Calculated properties

When Tl3NdSm2S6 (C2/m) is calculated with r2SCAN+rVV10, the density of states effective mass for electrons is 3.2 m0, the conduction-band effective DOS at 300 K is 1.4e+20 cm⁻³, the splitting between the lowest and second-lowest conduction bands is 0.23 eV, the hole effective mass is 0.36 m0, the DOS effective mass m*_DOS (holes) is 0.38 m0 and the valence-band effective DOS at 300 K is 5.8e+18 cm⁻³.

When RbYBe2Cl8 (R-3) is calculated with r2SCAN+rVV10, the m* of holes parallel to the (001) plane is 4.5 m0.

We ran r2SCAN on Y2Ag3MgSe6 (yttrium silver magnesium selenide) (C2/m, #12) and found that its interband imaginary permittivity ε″ at 3 eV is 3.9 and its interband imaginary permittivity ε″ at 5 eV is 9.6.

When Ta4Zn3 intermetallic (P6/mmm, #191) is calculated with r2SCAN, the volume-normalized absorption cross section of a small nanosphere in water (400–700 nm) is 14 μm²/μm³ and the volume-normalized absorption cross section of a small nanosphere in water (700–1350 nm) is 4.3 μm²/μm³.